First-principles data

| formula | symmetry | system | functional | average binding energy of the Na atoms [eV/atom] | average potential vs. Na metal for complete Na removal [V] | volume change upon sodium uptake relative to the sodium-free structure [%] | energy of the fully Na-extracted structure relative to competing phases [meV per atom] | V_avg for complete Na removal [V] |
|---|---|---|---|---|---|---|---|---|
| Na₂Mn₂As₂O₇(AsO₄) | P1 | element: Na | r2SCAN+U | 3.64 | 3.64 | 21.0 | 39 | 3.64 |